Calculated properties

formula  symmetry  case  method  remark  top zone-centre optical mode [1/cm]
h-TiAl2  -  -  MEAM (force field)  without LO-TO splitting  376
rock salt tin monophosphide  -  under uniaxial strain of -4.5% in the [001] direction, other dimensions fixed  GGA-PBEsol  without LO-TO splitting  253
Sn3Ge2Si  P3m1  -  GFN1-xTB (tight binding)  without LO-TO splitting  352
Ge2ZrNbO6  Amm2, no. 38  -  MACE-MPA-0 (machine-learned potential)  without LO-TO splitting  648
NiFePBr  -  sheet, +1.6% uniaxial strain in its plane, at right angles to a shortest lattice vector  DFT-LDA  without LO-TO splitting  450
WMoS2Se2  Pm, no. 6  -3% (001) biaxial strain  PBE+D3(BJ)  without LO-TO splitting  440
ZrGeTe  P4/nmm, no. 129  -  PBE+D3(BJ)  without LO-TO splitting  245
PtAl2 (platinum dialuminide)  P-3m1, no. 164  -  PET-OMat-S (machine-learned potential)  without LO-TO splitting  386
In3GaSe3S  P3m1  -  r2SCAN+rVV10  without LO-TO splitting  281
GaAlAsSb  P3m1  +0.8% biaxial strain in the (0001) plane  DFT-LDA  without LO-TO splitting  323
ScPd5  F-43m, no. 216  -  PET-OMat-S (machine-learned potential)  without LO-TO splitting  323
Cs2TlFeF6  Fm-3m  -  DFT-LDA  without LO-TO splitting  515
FeCo2  I4/mmm, no. 139  -  r²SCAN  without LO-TO splitting  268
Li6PBi  P-6m2, no. 187  +0.75% (0001) biaxial strain  PET-OMAD-S (machine-learned potential)  without LO-TO splitting  476
InTe (indium(II) telluride)  -  two-dimensional structure  r2SCAN+D4+SOC  without LO-TO splitting  206
Mg3As2 (trimagnesium diarsenide)  Pn-3m, no. 224  +1.6% (001) biaxial strain  DFT-LDA  without LO-TO splitting  368